First-principles data

crystal	method	remark	result
amorphous As10Se90	r2SCAN with HSE06's shift	a learned potential made the glass; this method failed a lab check: Tauc gap, between like materials	calculated Tauc-plot optical bandgap 1.54 eV
melt-quenched amorphous Si-B-Ca-Al-O (cation ratio Si:B:Ca:Al = 30:25:25:20)	r2SCAN with HSE06's shift	a learned potential made the glass	calculated Tauc-plot optical bandgap 6.74 eV; n at 633 nm 1.582
amorphous Si45As6Se49	r2SCAN with HSE06's shift	a learned potential made the glass; this method failed a lab check: Tauc gap, between like materials	calculated Tauc-plot optical bandgap 2.05 eV
amorphous Zn50Ge25W20Si5 oxide	r2SCAN with HSE06's shift	a learned potential made the glass	calculated Tauc-plot optical bandgap 4.24 eV; n at 633 nm 1.870
melt-quenched amorphous Pb-doped Ta2O5 (6 cation % Pb)	r2SCAN with HSE06's shift	a learned potential made the glass	calculated Tauc-plot optical bandgap 4.59 eV; n at 633 nm 2.100
melt-quenched amorphous germanium-tellurium-selenium (25 at.% Ge, 39 at.% Te and 36 at.% Se)	r2SCAN with HSE06's shift	a learned potential made the glass; this method failed a lab check: Tauc gap, between like materials	calculated Tauc-plot optical bandgap 1.04 eV
amorphous Zn50Mg22W20Ge8 oxide	r2SCAN with HSE06's shift	a learned potential made the glass	calculated Tauc-plot optical bandgap 3.78 eV; n at 633 nm 1.906
amorphous B34Y30Si19Al17 oxynitride with 5% N	r2SCAN with HSE06's shift	a learned potential made the glass	calculated Tauc-plot optical bandgap 6.23 eV; n at 633 nm 1.730
melt-quenched amorphous (Al0.77B0.15Y0.08)2O3	r2SCAN with HSE06's shift	a learned potential made the glass	calculated Tauc-plot optical bandgap 6.02 eV; n at 633 nm 1.681
amorphous Si62B38 oxide	r2SCAN with HSE06's shift	a learned potential made the glass	calculated Tauc-plot optical bandgap 8.31 eV; n at 633 nm 1.464
melt-quenched amorphous As2Sb5S3	r2SCAN with HSE06's shift	a learned potential made the glass; this method failed a lab check: Tauc gap, between like materials	calculated Tauc-plot optical bandgap 0.485 eV
melt-quenched amorphous germanium-silicon-tellurium-selenium (20 at.% Ge, 5 at.% Si, 30 at.% Te and 45 at.% Se)	r2SCAN with HSE06's shift	a learned potential made the glass; this method failed a lab check: Tauc gap, between like materials	calculated Tauc-plot optical bandgap 1.06 eV
amorphous Si36Ge14S50	r2SCAN with HSE06's shift	a learned potential made the glass; this method failed a lab check: Tauc gap, between like materials	calculated Tauc-plot optical bandgap 1.82 eV
melt-quenched amorphous IWO (In:W = 80:20)	r2SCAN with HSE06's shift	a learned potential made the glass	calculated Tauc-plot optical bandgap 3.09 eV; n at 633 nm 2.082
melt-quenched amorphous Si21B20.2O31.7N27	r2SCAN with HSE06's shift	a learned potential made the glass	calculated Tauc-plot optical bandgap 4.93 eV; n at 633 nm 1.673
amorphous Si25Te50S25	r2SCAN with HSE06's shift	a learned potential made the glass; this method failed a lab check: Tauc gap, between like materials	calculated Tauc-plot optical bandgap 1.01 eV
amorphous Si60B40 oxide	r2SCAN with HSE06's shift	a learned potential made the glass	calculated Tauc-plot optical bandgap 8.31 eV; n at 633 nm 1.466
melt-quenched amorphous Zn-Ge-W-In-O (cation ratio Zn:Ge:W:In = 40:30:20:10)	r2SCAN with HSE06's shift	a learned potential made the glass	calculated Tauc-plot optical bandgap 4.05 eV; n at 633 nm 1.897
melt-quenched amorphous AsSe	r2SCAN with HSE06's shift	a learned potential made the glass; this method failed a lab check: Tauc gap, between like materials	calculated Tauc-plot optical bandgap 1.29 eV
melt-quenched amorphous (B0.61Y0.39)2O3	r2SCAN with HSE06's shift	a learned potential made the glass	calculated Tauc-plot optical bandgap 6.45 eV; n at 633 nm 1.740
melt-quenched amorphous germanium-tellurium-selenium (11 at.% Ge, 44 at.% Te and 45 at.% Se)	r2SCAN with HSE06's shift	a learned potential made the glass; this method failed a lab check: Tauc gap, between like materials	calculated Tauc-plot optical bandgap 0.863 eV
amorphous Hf79Lu21 oxide	r2SCAN with HSE06's shift	a learned potential made the glass	calculated Tauc-plot optical bandgap 5.54 eV; n at 633 nm 2.053
melt-quenched amorphous phosphorus-tellurium-selenium (5 at.% P, 10 at.% Te and 85 at.% Se)	r2SCAN with HSE06's shift	a learned potential made the glass; this method failed a lab check: Tauc gap, between like materials	calculated Tauc-plot optical bandgap 1.30 eV
melt-quenched amorphous Si27.8La7.3Zr5.2O25.1N34.6	r2SCAN with HSE06's shift	a learned potential made the glass	calculated Tauc-plot optical bandgap 3.88 eV; n at 633 nm 2.035
melt-quenched amorphous Ta-Ge-Bi-O (cation ratio Ta:Ge:Bi = 61:28:11)	r2SCAN with HSE06's shift	a learned potential made the glass	calculated Tauc-plot optical bandgap 4.65 eV; n at 633 nm 2.046
melt-quenched amorphous phosphorus-selenium-sulfur (11 at.% P, 62 at.% Se and 27 at.% S)	r2SCAN with HSE06's shift	a learned potential made the glass; this method failed a lab check: Tauc gap, between like materials	calculated Tauc-plot optical bandgap 1.72 eV
amorphous Ta14Ti11Nb7Te68 oxide	r2SCAN with HSE06's shift	a learned potential made the glass	calculated Tauc-plot optical bandgap 3.63 eV
amorphous Ti83Pb17 oxide	r2SCAN with HSE06's shift	a learned potential made the glass	calculated Tauc-plot optical bandgap 3.82 eV; n at 633 nm 2.410
melt-quenched amorphous Pb-Zr-O (cation ratio Pb:Zr = 50:50)	r2SCAN with HSE06's shift	a learned potential made the glass	calculated Tauc-plot optical bandgap 3.04 eV; n at 633 nm 2.266
amorphous Si78Al16B6 oxide	r2SCAN with HSE06's shift	a learned potential made the glass	calculated Tauc-plot optical bandgap 7.25 eV; n at 633 nm 1.480
melt-quenched amorphous (Zr0.6Ti0.4)O2	r2SCAN with HSE06's shift	a learned potential made the glass	calculated Tauc-plot optical bandgap 4.22 eV; n at 633 nm 2.274
melt-quenched amorphous germanium-silicon-antimony-tellurium (35 at.% Ge, 20 at.% Si, 15 at.% Sb and 30 at.% Te)	r2SCAN with HSE06's shift	a learned potential made the glass; this method failed a lab check: Tauc gap, between like materials	calculated Tauc-plot optical bandgap 0.279 eV